Calculated properties

Crystal & Space group & Case & Functional & Remark & Result \\
\hline
intermetallic Ir$_6$Zn$_3$Al$_2$Ga & Immm & - & SevenNet-l3i5 (machine-learned potential) & - & transverse sound velocity v$_t$ of the polycrystalline aggregate 1.901 km/s; Debye temperature derived from elastic moduli 265.6 K \\
zinc tin selenide ZnSn$_4$Se$_5$ & I4 & - & PET-MAD-S 1.6 (machine-learned potential) & without LO-TO splitting & highest phonon wavenumber at q = 0 (without LO–TO splitting) 165 cm^-1 \\
Au$_2$Ag$_2$CsRbP$_2$ & C2 & - & rev-vdW-DF2 & - & calculated VBM–CBM gap 0.93 eV \\
barium nickel arsenide BaNiAs & P$\bar{6}$m2 & - & PET-OMat-S (machine-learned potential) & - & E$_{form}$ -0.69 eV atom⁻¹ \\
beryllium zinc selenide BeZnSe$_2$ & Pna2$_1$ & under 1.5 GPa pressure & r2SCAN & - & minimum optical phonon frequency ω$_{min}$ at the Γ point (imaginary modes negative) 69.16 cm^-1; mean clamped-ion dielectric constant 5.975; isotropically averaged refractive index n(λ → ∞) 2.444 \\
Cs$_4$H$_3$F & I4/mmm & - & PBEsol & - & calculated VBM–CBM gap 2.18 eV \\
intermetallic MoAl$_2$ & P2/m & - & r2SCAN & - & mean density of states in a window of roughly ±0.2 eV centred on E$_F$ 0.645 states/eV per atom; polarization-averaged intraband plasma energy 4.620 eV; (ρλ)_avg over directions 11.16 10⁻¹⁶ Ω m² \\
intermetallic Ba$_2$CuZnAl$_2$ & P$\bar{6}$m2 & - & rSCAN & doubtful: it includes the strain energy of another functional's geometry & E$_{form}$ -0.13 eV atom⁻¹ \\
Pb$_4$Se$_2$STe & Cm & - & HSE06 & - & E$_{form}$ -0.55 eV atom⁻¹ \\
SrHg2Ga2 & I4/mmm & - & r2SCAN & - & density 8.679 g/cm3; avg. NN distance r$_{NN}$ 2.887 Å; length of lattice vector a 4.481 Å; lattice constant c 11.97 Å; avg. NN distance at the Ga site (4 neighbors) 2.742 Å \\
titanium iron cobalt silicide TiFeCoSi & I$\bar{4}$m2 & - & TM & - & calculated VBM–CBM gap 0.00 eV \\
titanium gold carbide Ti$_2$Au$_2$C & R$\bar{3}$m & - & HSE06 & - & calculated VBM–CBM gap 0.00 eV \\